Simulation summary

## Ag₂Cu(SeO₃)₂ [C2/m]
r2SCAN+U+rVV10 results
ΔEf: -0.7 eV per atom

## ScZr₄Ru [C2/m]
r²SCAN results
ΔEf: -0.2 eV per atom

## ScWMoO₆ [P3̄1c]
r2SCAN+U results
ΔEf: -2.6 eV per atom

## CaZn₁₀Al₂ [Fmmm]
r²SCAN results
ΔEf: -0.1 eV per atom

## Y₃SeBr₇ [P3m1]
r2SCAN+rVV10 results
ΔEf: -2.1 eV per atom

## Mn₄Ge₇ [P4̄c2]
r²SCAN results
ΔEf: 0.1 eV per atom

## Sc₂MgNb [P4/mmm]
r²SCAN results
ΔEf: 0.1 eV per atom

## Hf₄RhCu₃ [Pmmm]
r²SCAN results
ΔEf: -0.3 eV per atom

## Sc₄TiIn₃ [I4/mmm]
r²SCAN results
ΔEf: -0.5 eV per atom

## YMn₄Si₂ [P4₂/mnm]
r²SCAN results
ΔEf: -0.5 eV per atom

## UReB₃ [P6₃/mmc]
r²SCAN results
ΔEf: -0.6 eV per atom

## KSiBO4 [P31c]
r²SCAN results
ΔEf: -2.7 eV per atom

## Zr₅Sn₃S [P6₃/mcm]
r²SCAN results
ΔEf: -1.0 eV per atom

## K₂Cu₂NpTe₄ [C2/m]
r2SCAN+rVV10 results
ΔEf: -0.9 eV per atom

## Cs3La2DyTe6 [C2/m]
r2SCAN+rVV10 results
ΔEf: -1.7 eV per atom

## Sr2Cu4InGe3 [P-4m2]
r²SCAN results
ΔEf: -0.3 eV per atom

## La₂ZnSi₂ [P4/mbm]
r²SCAN results
ΔEf: -0.6 eV per atom

## Cu(NH₃)₅F₂·NH₃ [P2₁]
r2SCAN+rVV10 results
ΔEf: -0.6 eV per atom

## Li₂Ba₂PuO₆ [R3̄m]
r2SCAN+U results
ΔEf: -2.7 eV per atom

## manganocolumbite (MnNb₂O₆)
r2SCAN+U results
ΔEf: -2.9 eV per atom

## Co3RhGa4 [Pmmm]
r²SCAN results
ΔEf: -0.3 eV per atom

## CrCo5 [C2/m]
r²SCAN results
ΔEf: 0.1 eV per atom

## FrAgPS₃ [C2/m]
r2SCAN+rVV10 results
ΔEf: -0.7 eV per atom

## RbMnSbSe₃ [Cmc2₁]
r2SCAN+rVV10 results
ΔEf: -0.8 eV per atom

## Ti₃VIn₂ [Cmmm]
r²SCAN results
ΔEf: -0.2 eV per atom

## Ba₄La₃YTe₈ [R3̄m]
r2SCAN+rVV10 results
ΔEf: -1.9 eV per atom

## β-NaVO3 [Pnma]
r²SCAN results
ΔEf: -2.5 eV per atom
observed: NaVO3 (monoclinic, C2/c): formation enthalpy -1191.6 kJ/mol (298 K)

## BaCuAsS3 [Pbam]
r²SCAN results
ΔEf: -1.0 eV per atom

## Ca5Au6Ga4 [Cm]
r²SCAN results
ΔEf: -0.8 eV per atom

## CrCo₂Pt [P4/mmm]
r²SCAN results
ΔEf: -0.1 eV per atom

## Zn₃In₂Ga₄ [Fmmm]
r²SCAN results
ΔEf: 0.1 eV per atom

## NiHfTeO6 [P-31c]
r2SCAN+U results
ΔEf: -2.0 eV per atom